Simulation summary

Compound & Space group & Case & Theory & Remark & Formation energy [eV per atom] \\
\hline
In2S3 (diindium trisulfide) & - & two-dimensional crystal & PBE+D3(BJ) & - & -0.59 \\
CoPtNi4Cu2 & P3m1 & 1 + 1 superlattice & PBE & doubtful: it includes the strain energy of another functional's geometry & 0.08 \\
Sn2SSe & Pmn21 & - & MS2 & doubtful: it includes the strain energy of another functional's geometry & -0.42 \\
PdRuNi2Ge2Si2 & Pm & 2/2 SL & PBE & - & -0.43 \\